First-principles data

We ran rev-vdW-DF2 on AgCN (space group P6mm, no. 183) and found that its C44 is -0.23 GPa.